Simulation summary

(100) orthorhombic cesium gold germanide Cs3AuGe4 surface (space group #59), slab thickness = 14.2 Å by HSE → theoretical minimum direct energy gap 0.927 eV
monoclinic In2AlPSb2 (space group #6) by PET-OMAD-S (machine-learned potential) → isotropic shear modulus μ (Hill approximation) 21.95 GPa, modulus of elasticity (Hill average) 57.49 GPa, maximum zone-centre phonon frequency ω_max of the modelled cell 394.0 cm^-1, Poisson's ratio from the Hill-averaged bulk and shear moduli 0.310, calculated Vickers hardness (empirical relation) 3.315 GPa, speed of sound (longitudinal, polycrystalline) 3.980 km/s
(100) tetragonal titanium aluminum nitride TiAl3N4 surface (space group #139), slab thickness = 8.2 Å by r²SCAN → E_vac − EF 2.01 eV
(100) monoclinic Ba2ZnAsSb surface (space group #11), slab thickness = 14.9 Å by HISS → theoretical Eg 1.14 eV
intermetallic Ta2NbRu2Cu, (110)-oriented slab, ~8 Å thick, outermost Ru replaced by Ir by GGA-PBEsol → E_vac − EF 4.34 eV
Zr3Co2Cu (space group P4/mmm) by r²SCAN → V/N 16.3 Å3/atom
orthorhombic ZnIn2GeN4 (space group #42) by r²SCAN → V/N 13.4 Å3/atom
tetragonal Ba2CuTeO6 (space group #139), neutral interstitial H (H(i)), 30-atom supercell, elemental reference states by HSE (remark: doubtful: it includes the strain energy of another functional's geometry) → formation energy E_f 0.29 eV
(100) tetragonal intermetallic AgAl3 surface (space group #129), slab thickness = 7.2 Å by r2SCAN+D4 (remark: doubtful) → near-Fermi-level density of states (DOS, window half-width ≈ 0.2 eV) 0.423 states/eV per atom
(10-10) hexagonal intermetallic CaCuIn surface (space group #189), slab thickness = 6.4 Å by HSE (remark: doubtful) → near-Fermi-level density of states (DOS, window half-width ≈ 0.2 eV) 0.413 states/eV per atom
tetragonal intermetallic Cr12FeRu2 (space group #87) by PBEsol+DMFT → largest long-lived d-shell local moment in the paramagnetic state 1.011 μ_B, highest instantaneous on-site magnetic moment of the d electrons 2.034 μ_B, quasi-particle mass in units of the bare band mass 1.449
(110) cubic intermetallic HgTl surface (space group #221), slab thickness = 10.6 Å by SG4 (remark: doubtful) → E_vac − EF 3.68 eV